[PET-OMAD-S (machine-learned potential)] rhombohedral SnPb4STe4 (space group R-3m), +2% biaxial strain in the (10-10) plane (remark: without LO-TO splitting): ω_max(Γ) = 180 1/cm
[TASK] trigonal Al2GaAs2Sb (space group P3m1): effective mass of electrons = 0.10 m_e